{"compound": "trigonal InGa3Se2S2", "space_group": "P3m1", "system": "at 4.5 GPa", "method": "PBE+D3(BJ)", "volume [Å³ per atom]": 21.9}
{"compound": "Be2LaN2Cl", "space_group": "P-6m2", "method": "MS2", "formation energy [eV per atom]": -0.85}
{"compound": "orthorhombic ordered SnS1.5Se0.5", "space_group": "Pmc21", "method": "HSE06@PBE", "calculated band gap [eV]": 1.39}
{"compound": "NaLiNb2O6", "space_group": "R3", "system": "+1.6% biaxial strain in the (11-20) plane", "method": "revPBE", "calculated smallest direct gap [eV]": 3.033}
{"compound": "PI3", "space_group": "P63", "method": "r2SCAN+D3(BJ)", "lattice constant a [Å]": 7.102, "lattice constant c [Å]": 7.386, "density [g/cm³]": 4.237, "mean distance to the nearest neighbour [Å]": 2.474, "measured": "a = 7.12, c = 7.43 Å (hexagonal, single crystal, rotating-crystal X-ray diffraction), density 4.18 g/cm³ (hexagonal, X-ray density)"}
{"compound": "orthorhombic BC2N", "space_group": "P2221", "method": "DFT-r2SCAN", "calculated band gap [eV]": 2.47, "measured": "BC2N (phase not stated): band gap 2.1 eV (indirect, high-resolution EELS)"}
{"compound": "hexagonal WMoSe2Te2", "space_group": "P-6m2", "system": "-0.75% biaxial strain parallel to (0001)", "method": "PBE+D3(BJ)", "energy relative to the unstrained cell [meV/atom]": 1.593, "mean in-plane stress, positive in tension [GPa]": -1.494}
{"compound": "Hf4Co7Ge6", "space_group": "Im-3m", "method": "MACE-MPA-0 (machine-learned potential)", "volume [Å³ per atom]": 14.2}
{"compound": "In2GaP3", "space_group": "Imm2", "method": "DFT-r2SCAN", "calculated band gap [eV]": 1.50}
{"compound": "ordered GaSe0.5S0.5", "system": "freestanding sheet, uniaxial strain of +1% parallel to the shortest primitive vector", "method": "PBE+D3(BJ)", "electron effective mass [electron masses]": 0.19}
{"compound": "cubic Cs2LiTiF6", "space_group": "Fm-3m", "system": "at 3 GPa", "method": "DFT-PBEsol", "magnetic moment [μB per atom]": 0.10}
{"compound": "orthorhombic CuAgGeO3", "space_group": "Pmm2", "method": "vdW-DF", "remark": "doubtful", "density of states within about 0.4 eV of the Fermi level [states/eV per atom]": 0.218}